DFT results

At the r²SCAN-L level, rhombohedral MgPtF₆ (R3̄) shows a derivative of the ¹⁹F shielding constant σ with respect to volumetric strain of 0.93 ppm per % and a largest NMR shielding tensor span among fluorine-19 sites of 203 ppm.